First-principles data

Q: What does HSEsol give for Ir2MnTe6 [C2/m]?
A: The net magnetic moment is 0.39 μB/atom.

Q: What does r²SCAN+rVV10 give for VHf₂Se₄S₂ [No. 12]?
A: The mean distance from Se to its 3 nearest neighbours is 2.621 Å and the mean distance from S to its 3 nearest neighbours is 2.485 Å.